{"compound": "ordered Ga0.5Al0.5As0.5Sb0.5", "space_group": "No. 26", "method": "PET-OMAD-S (machine-learned potential)", "θ_D from elastic constants [K]": 283.8}
{"compound": "ScZr2AgCu2Al3", "space_group": "No. 38", "method": "DFT (PBEsol)", "θ_D from elastic constants [K]": 417.5}
{"compound": "ZnSiPSb", "space_group": "Cc", "method": "MACE-MPA-0 (machine-learned potential)", "θ_D from elastic constants [K]": 303.1}
{"compound": "ThOsH6", "space_group": "No. 166", "method": "HSE06 hybrid DFT", "θ_D from elastic constants [K]": 406.4}